First-principles data

PET-MAD-S 1.6 (machine-learned potential) run on Mg6BeSe3Te4 (#160) finished: G_VRH = 16.22 GPa, Young's modulus (Voigt–Reuss–Hill average) = 43.07 GPa, single-crystal elastic constant C11 = 66.70 GPa, single-crystal elastic constant C12 = 29.39 GPa, single-crystal elastic constant C13 = 26.42 GPa, single-crystal elastic constant C33 = 78.64 GPa
MACE-MPA-0 (machine-learned potential) run on CsNaLi2Sn2S4 (#8) finished: G_VRH = 4.24 GPa, Young's modulus (Voigt–Reuss–Hill average) = 11.59 GPa, ν_H = 0.366, aggregate compressional wave velocity V_P = 2.563 km/s, S-wave velocity of the polycrystalline material = 1.179 km/s, Debye temperature Θ_D from the average sound velocity = 128.6 K
SevenNet-l3i5 (machine-learned potential) run on Li2BaSnO4 (#121) finished: G_VRH = 29.37 GPa, Young's modulus (Voigt–Reuss–Hill average) = 76.86 GPa, single-crystal elastic constant C11 = 123.5 GPa, single-crystal elastic constant C12 = 53.42 GPa, single-crystal elastic constant C13 = 43.90 GPa, single-crystal elastic constant C33 = 85.48 GPa
PET-OMat-S (machine-learned potential) run on Zr2MoPd (#225) finished: G_VRH = 55.74 GPa, Young's modulus (Voigt–Reuss–Hill average) = 148.5 GPa, single-crystal elastic constant C11 = 224.6 GPa, single-crystal elastic constant C12 = 108.9 GPa, single-crystal elastic constant C44 = 54.36 GPa, ν_H = 0.332